Calculated properties

Compound, Space group, Case, Theory, Remark, Result
MoTe2, -, "2D form, both in-plane lattice constants changed by -1%", r2SCAN, -, wavenumber of the lowest-lying optical phonon at the Brillouin zone centre (negative if imaginary) 118.0 cm-1
wurtzite Si0.5Ge0.5, -, -, PET-OMat-S (machine-learned potential), -, wavenumber of the lowest-lying optical phonon at the Brillouin zone centre (negative if imaginary) 73.83 cm-1
ordered W0.25Mo0.75Se2, Imm2, -, rev-vdW-DF2, -, theoretical smallest valence-to-conduction band gap at the same k-point 1.173 eV
CuZrO3, R3, -, SevenNet-0 (machine-learned potential), not the ground state, wavenumber of the lowest-lying optical phonon at the Brillouin zone centre (negative if imaginary) 39.40 cm-1